Simulation summary

Zn3PbTe4 [P-43m] by TPSSh -> volume 33.1 A^3/atom
Mg2Cd3S4Se [R3m] by SG4 -> CBM effective mass 0.16 mₑ
ZnCaGe2 [R-3m] by HSE (remark: doubtful) -> mean Fermi velocity ⟨vF⟩ 6.648 10⁵ m/s
SnZr3O8 [I-42m] by r²SCAN -> maximum zone-centre vibrational frequency of the computational cell 716.7 cm-1
InSnSb [P3m1], +1.5% uniaxial strain along [0001], other dimensions held by LAK -> electronic density of states near the Fermi level (within about 0.2 eV) 0.358 states/eV per atom, mean Fermi velocity ⟨vF⟩ 7.357 10⁵ m/s
AlB2P3 [P3m1], +0.75% uniaxial strain along [0001] by TPSS -> calculated band gap 0.17 eV
ordered ZnS0.25Se0.75 [I-42m], +1% uniaxial strain along [001] by GGA-PBEsol -> static dielectric constant ε0 10.0
cesium hexafluorohafnate [Fm-3m] by LDA (remark: without LO-TO splitting) -> ω_max(Γ) 600 cm-1